Computed values

We ran DFT (r2SCAN) on an O atom (bonded to 2 In, 1 Ga and 1 Zn; 3.38 Å from the defect) at an O vacancy (charge +2; the missing O was bonded to 1 In, 1 Ga and 1 Zn; nearest metals Zn at 2.1 Å, In at 2.5 Å, Ga at 3.0 Å, Ga at 3.1 Å and Ga at 3.5 Å) in InGaZnO$_4$ (amorphous, quench rate = 270 K/ps) (remark: such values missed their lab check; a learned potential made the glass) and found that its quadrupole coupling C_Q of ¹⁷O is -3.55 MHz and its field-gradient asymmetry η is 0.46.

When an O atom (bonded to 2 In, 1 Ga and 1 Zn; 3.28 Å from the defect) at interstitial H (charge +1; as a hydroxyl; nearest metals In at 2.6 Å, In at 2.7 Å, In at 2.8 Å, Ga at 2.8 Å and In at 3.0 Å) in amorphous multicomponent oxide with In, Ga and Zn cations in a mole ratio of 3:1:1 is calculated with DFT (r2SCAN) (remark: such values missed their lab check; a learned potential made the glass), the quadrupole coupling C_Q of ¹⁷O is 1.97 MHz and the field-gradient asymmetry η is 0.47.

When an O atom (bonded to 3 Ga at 1.83 to 1.98 Å) (the lower in coupling of 2 such) in am-Ga$_2$O$_3$ (quenched, defect-free, sample ID 1) is calculated with HSE06 on r²SCAN geometries (remark: such values missed their lab check; a learned potential made the glass), the quadrupole coupling C_Q of ¹⁷O is 5.65 MHz.

We ran LAK on r²SCAN geometries on an O atom (bonded to 1 In and 2 Ga; 3.19 Å from the defect) at an O vacancy holding one H (charge +1; as H on metal; the missing O was bonded to 2 In and 1 Ga; nearest metals In at 1.8 Å, In at 2.0 Å, Ga at 2.8 Å, In at 3.6 Å and Ga at 3.7 Å) in amorphous In-Ga oxide (In:Ga = 1:1) (remark: such values missed their lab check; a learned potential made the glass; includes a lasting rearrangement of the glass) and found that its quadrupole coupling C_Q of ¹⁷O is 5.01 MHz.